DFT results

The (001) surface of Ti-Al compound TiAl (I4₁/amd) (film 10.9 angstroms in thickness) was studied in r²SCAN, where its surface energy per unit area equals 1.8 J/m^2.